Simulation summary

Formula & Space group & Case & Method & Remark & Calculated band gap [eV] \\
\hline
TaPt5 intermetallic & Cmmm & at p = 8 GPa & HSE06 & - & 0.00 \\
bismuth scandium aluminum oxide (Bi2ScAlO6) & R-3 & - & r²SCAN+rVV10 & - & 3.10 \\
Mg6GaAl intermetallic & P4/mmm & - & r²SCAN+SOC & - & 0.00 \\
CmPd2 & Fd-3m & - & PBEsol & not the ground state & 0.00 \\